First-principles data

formula, symmetry, case, theory, valence band maximum below the vacuum level [eV]
Mg₂GeSi₂O₈, "C2/m, no. 12", "(001) facet, film thickness 7.6 Å", HSE06 hybrid DFT, 8.0
BeHgS₂, "Pna2₁, no. 33", "(100) facet, film thickness 16.0 Å", r2SCAN meta-GGA, 6.3
Ge₅Si, "P2₁/m, no. 11", "(001) facet, H-terminated 9.7 Å slab", r2SCAN meta-GGA, 4.6
Sr₂SbBr, "I4₁/amd, no. 141", "(101) facet, film thickness 11.6 Å", HSE12, 3.4
Sr₂AsI, -, "(112̄0)-oriented film, ca. 9 Å thick, in the ordered crystal's own setting, outermost As sites occupied by P", rev-vdW-DF2, 3.6
Mg2Pb3S3Se2, R-3m, "(11-20) surface, 8.0 Å film", rSCAN, 5.3
IrPTe, Pbca, "(001) surface, 6.1 Å film", r2SCAN meta-GGA, 5.2
InSbSe₂, "R3̄m, no. 166", "(101̄0) facet, film thickness 12.0 Å", TASK, 4.4
Pd2Te2SeS, P21, "(100) surface, 6.1 Å film", r2SCAN meta-GGA, 5.1
KSnFBr2, P21/m, "sheet, 2 layers", HSE06+D3, 6.4
BaPdO₃, "P6₃mc, no. 186", "(101̄0) facet, film thickness 14.7 Å", HSE06 hybrid DFT, 4.9
KBiO₂, "C2/c, no. 15", "(100) facet, film thickness 12.8 Å", r2SCAN meta-GGA, 5.4